Calculated properties

Formula; Symmetry; Case; Method; Remark; Result
YPd4Si2; Pnma; -; DFT (r2SCAN); -; "density 8.50 g/cm³; energy above competing phases 52 meV/atom; cohesive energy 5.10 eV/atom; states at Fermi level 0.29 per eV per atom"
Ba8FeNb7O28; Cm; -; DFT (r2SCAN); the magnetic order is undecided; net magnetic moment 0.07 μB per atom
ZnGa2SiAs4; I-42m; -; G0W0 from r2SCAN; -; calculated excess of the least direct gap over the band gap by G0W0, before the exciton 0.00 eV
BaMg9Rh2; I41/amd; -; DFT (r2SCAN); -; "surface energy of the lowest termination of the easiest face 0.50 J/m²; work function of the lowest termination of the easiest face 2.13 eV"
HfTc2Sb; Fm-3m; (311) surface, another cut; r2SCAN+rVV10; -; surface energy 2.62 J/m²
AgBi4Te7; P-3m1; (0001) surface; the study of adsorption in HSE06 (starting from r2SCAN+D4's structures); -; adsorption energy of CO by HSE06 0.00 eV
CeIr3B2; P6/mmm; (0001) surface plane; DFT (r2SCAN); -; surface energy 2.08 J/m²
Ti3Rh2; P4/mmm; -; DFT (r2SCAN); -; bulk modulus 179 GPa